First-principles data

Formula & Case & Theory & Remark & ΔE$_{FS}$ vs. DB⁰ + H$_2$(g) [eV] \\
\hline
an N dangling bond (backed by three Ga) near the interface of HfO2 on GaN(0001) & 1.2 Å into the GaN from interface 2, the N face, (000-1), of GaN against HfO2, total charge 0, reaction: N• + H2 → N-H + H & HISS & one path at one site in one model; the released atom ends up bonded, not free; the products have a lower arrangement; not checked against measurements & -1.40 \\